Ge(SeO3)2 (space group P21/c) / TASK / calculated energy difference ΔEg between the smallest direct and fundamental band gaps in TASK 0.06 eV
Ag2SiS3 (space group P2_1/c) / TASK / calculated energy difference ΔEg between the smallest direct and fundamental band gaps in TASK 0.21 eV
LiHg2GaS4 (space group I-4) / TASK / calculated energy difference ΔEg between the smallest direct and fundamental band gaps in TASK 0.00 eV
Al2SnCl8 (space group C2/c) / TASK / calculated energy difference ΔEg between the smallest direct and fundamental band gaps in TASK 0.00 eV
Ba2Ta2O7 (space group Cmcm) / TASK / calculated energy difference ΔEg between the smallest direct and fundamental band gaps in TASK 0.00 eV
Ba2TiOF6 (space group Cc) / TASK / calculated energy difference ΔEg between the smallest direct and fundamental band gaps in TASK 0.00 eV
CsLiLa2S4 (space group Cmcm) / TASK / calculated energy difference ΔEg between the smallest direct and fundamental band gaps in TASK 0.03 eV
Ag3F5 (space group P2_1/m) / TASK / calculated energy difference ΔEg between the smallest direct and fundamental band gaps in TASK 0.03 eV
Mg2SnS4 (space group Pnma) / TASK / calculated energy difference ΔEg between the smallest direct and fundamental band gaps in TASK 0.15 eV
Ag6SiF12 (space group P-1) / TASK / calculated energy difference ΔEg between the smallest direct and fundamental band gaps in TASK 0.08 eV
AcGaO3 (space group Pm-3m) / TASK / calculated energy difference ΔEg between the smallest direct and fundamental band gaps in TASK 0.12 eV
Ca2TiO4 (space group I4/mmm) / TASK / calculated energy difference ΔEg between the smallest direct and fundamental band gaps in TASK 0.28 eV